First-principles data

DFT-HSE06 gives HfZr4Se5Te5 (P3m1) (+1.5% uniaxial strain along [1-100]) a density of states within about 0.4 eV of the Fermi energy of 0.150 states/eV per atom.

PET-OMat-S (machine-learned potential) predicts that FeCu7 (I4/mmm) has a second-order elastic constant C44 of 79.52 GPa, a ν (Hill average) of 0.349, a polycrystalline longitudinal sound velocity of 4.832 km s⁻¹, a vt (polycrystal) of 2.329 km s⁻¹ and a Debye temperature (elastic) of 341.9 K.

DFT-PBEsol predicts that FeNi2Ge (Fm-3m) has a mean atomic volume of 11.5 Å³/atom.

PET-OMat-S (machine-learned potential) predicts that AsLaNNi2 (#63) (+1.5% shear strain between [001] and [010]) has an E_strain of 0.639 meV per atom and a τ_shear of 0.948 GPa.

PET-OMat-S (machine-learned potential) gives Nb3O8Sn (#3) a lowest ω_opt(Γ) (< 0 if imaginary) of 65.82 cm⁻¹.

PBEsol+SOC predicts that strontium iron niobate (Sr2FeNbO6) (#12) (remark: not the ground state) has a computed bandgap of 0.00 eV. Experiment gives Sr2FeNbO6 (cubic double perovskite, Fm-3m) a band gap of 2.06 eV.

DFT-HSE06 predicts that WRh3 (Pm-3m) has a lowest ω_opt(Γ) (< 0 if imaginary) of 88.13 cm⁻¹.

DFT-r2SCAN gives Ca4O10Zr3 (#139) a harmonic average of the effective mass of holes over crystal directions of 1.424 m₀ and a median photon energy of the optical transitions of 8.250 eV.

DFT-r2SCAN gives Au2GdPb (#225) a mean atomic volume of 22.8 Å³/atom.

PET-OMat-S (machine-learned potential) predicts that Ni2Rh2Al5Si3 (Fmm2) has a mean atomic volume of 15.2 Å³/atom.

optB88-vdW gives NiPd3Sb6Sn2 (#148) (on the lattice of Pd3AuSn2Sb6) a density of states within about 0.4 eV of the Fermi energy of 0.454 states/eV per atom.

DFT-PBEsol predicts that Br2HfI4In2 (#12) (-3% biaxial strain in the (100) plane) has a harmonic average of the effective mass of holes over crystal directions of 0.530 m₀, an E_strain of 7.060 meV per atom and a mean in-plane stress σ∥ (positive = tensile) of -1.117 GPa.

DFT-r2SCAN predicts that Fe3Mn2Ni3Pt2 (#123) (remark: doubtful) has a ΔEf of -0.25 eV/atom.

vdW-DF-cx predicts that BrF2Rb (#166) has a harmonic average of the effective mass of holes over crystal directions of 3.008 m₀, a second-order elastic constant C11 of 21.72 GPa, a second-order elastic constant C12 of 14.22 GPa, a second-order elastic constant C13 of 14.90 GPa and a second-order elastic constant C33 of 23.07 GPa.

DFT-r2SCAN predicts that Hf4In5Pt2 (#10) (-2.25% biaxial strain in the (001) plane) has a density of states within about 0.4 eV of the Fermi energy of 0.492 states/eV per atom, an E_strain of 10.34 meV per atom and a mean in-plane stress σ∥ (positive = tensile) of -3.213 GPa.

PBEsol+DMFT predicts that cesium vanadium trichloride (CsVCl3) (#194) (+1% biaxial strain in the (0001) plane) has a computed bandgap of 2.62 eV.